Simulation summary

Task: estimate the LAK result for the (111) surface of diamond (carbon) (16.5-Å-thick slab passivated with hydrogen) (remark: doubtful: it includes the strain energy of another functional's geometry).
Answer: surface energy relative to the bulk and H2 molecules -1.185 J/m²

Q: What does DFT (PBEsol) give for ZrTiSi₂ (space group Pmn2₁) (remark: doubtful: it includes the strain energy of another functional's geometry)?
A: The energy of formation is -0.9 eV per atom.